First-principles data

| compound | system | theory | remark | result |
|---|---|---|---|---|
| wurtzite ZnO(0001) surface hydroxylated with 5.6 OH/nm² at bridging sites | tetrakis(dimethylamido)hafnium adsorbed on a full inhibitor layer of butanethiol (bound by BuSH + OH* → C4H9S* + H2O; 5.5 per nm²), cell footprint 1.44 nm² | r2SCAN+rVV10 | the polar slab has an unscreened field | nearest-neighbor distance from the molecule's Hf to inhibitor H 3.31 angstrom; height of the precursor Hf atom above the topmost heavy atom of the undisturbed layer 3.9 angstrom; net QTAIM (Bader) charge of the adsorbed species 0.02 e |
| native oxide of Co metal (wurtzite CoO(0001) model, 5.7 bridging OH groups per nm²) | reaction O-H* + Ru(EtCp)2 → O-Ru(EtCp)* + EtCpH (Ru(EtCp)2 = bis(ethylcyclopentadienyl)ruthenium) at a full inhibitor layer of 3-hexyne (bound by hexyne + H* → C6H11*; 2.8 per nm²), 1.40 nm² supercell, gas pressure 10 Pa | transition-state theory on optB88-vdW//r2SCAN+rVV10 | not checked against measurements; from a constrained structure, not a true saddle; this method nearly closes the oxide's gap; with estimated vibrations | log10 of the rate constant from the adsorbed state in s⁻¹ at 250 °C -52.1 |
| amorphous Al2O3 bearing 7.2 fluorine atoms per square nanometer | tetrakis(ethylmethylamido)hafnium adsorbed, cell footprint 2.22 nm² | optB88-vdW//r2SCAN+rVV10 | not checked against measurements; includes a rearrangement of the surface; one patch of a glass that a learned potential made; the slab has a lower form | adsorption energy for molecular (undissociated) adsorption, negative if favourable -3.14 eV |
| clean Pt(111) surface | tetrakis(dimethylamido)hafnium adsorbed on a full inhibitor layer of butanal (bound by butanal → C4H7O* + ½ H2; 5.4 per nm²), less one molecule per cell,, 1.67 nm² supercell, gas pressure 10 Pa | transition-state theory on rev-vdW-DF2//r2SCAN+rVV10 | not checked against measurements; the reference layer relaxed to a lower form; with estimated vibrations | log10 of the equilibrium fractional coverage by the intact molecule at 250 °C, ignoring reactions -10.9 |